formula  symmetry  theory  remark  result
tetragonal FeIr<sub>4</sub>  I4/m  DFT-r2SCAN  -  mass density 19.77 g/cm^3; E<sub>hull</sub> (compound itself excluded from the hull) 16 meV per atom; atomization energy per atom 6.68 eV per atom; electronic DOS g(E<sub>F</sub>) 0.64 per eV per atom
tetragonal GaIr<sub>2</sub>O<sub>6</sub>  P4<sub>2</sub>/mnm  DFT-r2SCAN  the magnetic order is undecided  magnetic moment per atom 0.00 μB per atom
hexagonal AlC<sub>4</sub>Ti<sub>8</sub>  P6<sub>3</sub>/mmc  DFT-r2SCAN  -  mass density 4.37 g/cm^3; E<sub>hull</sub> (compound itself excluded from the hull) 31 meV per atom; atomization energy per atom 6.25 eV per atom; electronic DOS g(E<sub>F</sub>) 0.56 per eV per atom
orthorhombic Pd<sub>2</sub>S<sub>3</sub>(001) surface  Pmmn  r2SCAN+rVV10  -  ionisation energy 5.07 eV
(NH4)2Cu(C2O4)2  P21/c  r2SCAN+rVV10  -  bulk modulus K 27 GPa
orthorhombic Mg<sub>2</sub>S<sub>2</sub>SeZn  Cmc2<sub>1</sub>  DFT-r2SCAN  -  bulk modulus K 61 GPa
orthorhombic Cl<sub>4</sub>In<sub>2</sub>Mg  Pbam  DFT-r2SCAN  -  mass density 3.47 g/cm^3; E<sub>hull</sub> (compound itself excluded from the hull) 4 meV per atom; atomization energy per atom 3.16 eV per atom
monoclinic Ba<sub>3</sub>Mn<sub>2</sub>O<sub>9</sub>Ru  C2/m  r2SCAN+U  -  formation enthalpy -2.39 eV per atom
triclinic Ca<sub>2</sub>O<sub>10</sub>Si<sub>2</sub>SnTi  P-1  r2SCAN+rVV10  -  bulk modulus K 131 GPa
orthorhombic AuNSr<sub>2</sub>  Cmcm  DFT-r2SCAN  -  magnetic moment per atom 0.00 μB per atom
orthorhombic perovskite CrO<sub>3</sub>Yb  -  DFT-HSE06  -  calculated smallest direct gap 3.60 eV; mass density 8.50 g/cm^3; E<sub>hull</sub> (compound itself excluded from the hull) -22 meV per atom
hexagonal Fe<sub>2</sub>Gd<sub>2</sub>I  P6<sub>3</sub>/mmc  DFT-PBEsol  -  formation enthalpy -0.54 eV per atom
orthorhombic AlGa<sub>2</sub>N<sub>3</sub>  Cmc2<sub>1</sub>  AFQMC on cohesion (with the RPA's size correction)  -  AFQMC atomization energy per atom 5.01 eV per atom; correlation fraction of the cohesive energy (E<sub>coh</sub>^corr/E<sub>coh</sub>) 41 %
orthorhombic AlCNSi  Pmm2  r2SCAN+rVV10  -  cell volume per atom 10.4 A^3/atom
monoclinic Mg<sub>2</sub>Rb<sub>2</sub>S<sub>3</sub>  C2/m  DFT-r2SCAN  -  cell volume per atom 27.7 A^3/atom
orthorhombic (NH<sub>4</sub>)<sub>4</sub>(CO<sub>3</sub>)(HCO<sub>3</sub>)<sub>2</sub>·H<sub>2</sub>O  Fmm2  r2SCAN+rVV10  -  mass density 1.58 g/cm^3; E<sub>hull</sub> (compound itself excluded from the hull) -1 meV per atom; atomization energy per atom 4.09 eV per atom